{"compound": "AmK₆O₆", "space_group": "R3̄, No. 148", "method": "r²SCAN", "average volume per atom [A^3/atom]": 18.7}
{"compound": "Ga₄Co", "space_group": "R3̄m, No. 166", "method": "r²SCAN", "average volume per atom [A^3/atom]": 16.6}
{"compound": "MgY₂Se₄", "space_group": "I4̄2d, No. 122", "method": "r²SCAN", "average volume per atom [A^3/atom]": 27.6}
{"compound": "Zn₈Fe", "space_group": "I4/mmm, No. 139", "method": "r²SCAN", "average volume per atom [A^3/atom]": 13.6}
{"compound": "CoCs₂Br₂F₂", "space_group": "C2/m, No. 12", "method": "r2SCAN+U+rVV10", "average volume per atom [A^3/atom]": 26.9}
{"compound": "CsCa(N₃)₃·H₂O", "space_group": "P1̄, No. 2", "method": "r²SCAN", "average volume per atom [A^3/atom]": 15.1}
{"compound": "Ga₃AuPd₄La₂", "space_group": "P4̄m2, No. 115", "method": "r²SCAN", "average volume per atom [A^3/atom]": 19.9}
{"compound": "strontium tantalum oxynitride", "space_group": "Pmn2₁, No. 31", "method": "r²SCAN", "average volume per atom [A^3/atom]": 13.1}
{"compound": "In₃Ir₂Sc₃", "space_group": "P6̄2m, No. 189", "method": "r²SCAN", "average volume per atom [A^3/atom]": 19.7}
{"compound": "Au₅Rh₂Ba₁₂", "space_group": "C2/m, No. 12", "method": "r²SCAN", "average volume per atom [A^3/atom]": 43.5}
{"compound": "ZrCuAgIn", "space_group": "F-43m", "method": "r²SCAN", "average volume per atom [A^3/atom]": 17.9}
{"compound": "TiLuO₃", "space_group": "Cc, No. 9", "method": "r2SCAN+U", "average volume per atom [A^3/atom]": 12.2}
{"compound": "CrTiGeC", "space_group": "P3̄m1, No. 164", "method": "r²SCAN", "average volume per atom [A^3/atom]": 12.7}
{"compound": "Ir₄Fe₃Cr", "space_group": "I4/mmm, No. 139", "method": "r²SCAN", "average volume per atom [A^3/atom]": 13.3}
{"compound": "Hf4GaSnC2", "space_group": "P-6m2", "method": "r²SCAN", "average volume per atom [A^3/atom]": 16.8}
{"compound": "GaZn₂Cu", "space_group": "P4/mmm, No. 123", "method": "r²SCAN", "average volume per atom [A^3/atom]": 14.1}
{"compound": "ZnY₄Se₃", "space_group": "Pm3̄m, No. 221", "method": "r²SCAN", "average volume per atom [A^3/atom]": 24.3}
{"compound": "Sn₂In₂Au₇Ag", "space_group": "I4/mmm, No. 139", "method": "r²SCAN", "average volume per atom [A^3/atom]": 22.4}
{"compound": "Rh₃Ti₃Ge₂Si", "space_group": "P6̄2m, No. 189", "method": "r²SCAN", "average volume per atom [A^3/atom]": 14.7}
{"compound": "Ga₂Ca₃As₄", "space_group": "Pnnm, No. 58", "method": "r²SCAN", "average volume per atom [A^3/atom]": 23.9}
{"compound": "Ir₃Fe₁₃", "space_group": "Amm2, No. 38", "method": "r²SCAN", "average volume per atom [A^3/atom]": 12.4}
{"compound": "Cr2MoSiO6", "space_group": "P1", "method": "r2SCAN+U", "average volume per atom [A^3/atom]": 10.0}
{"compound": "Sc2Pt2Ga3Sn", "space_group": "Cm", "method": "r²SCAN", "average volume per atom [A^3/atom]": 17.8}
{"compound": "AuTeO₄", "space_group": "Cmmm, No. 65", "method": "r2SCAN+rVV10", "average volume per atom [A^3/atom]": 14.1}